Computed values

amorphous In-Zn oxide (In:Zn = 2:1), In atom (bonded to 6 O; 2.71 Å from the defect) at interstitial H (charge -1; as a hydroxyl; nearest metals Zn at 2.4 Å, Zn at 2.6 Å, In at 2.7 Å, In at 2.8 Å and In at 2.8 Å)
functional: LAK on r2SCAN geometries
remark: such values missed their lab check, which had only other elements; a learned potential made the glass; it may ionize in a larger cell; metals trap two of the electrons, and in HSE06 such forms are almost never as stable as charge +1
quadrupole coupling C_Q of ¹¹⁵In: 164 MHz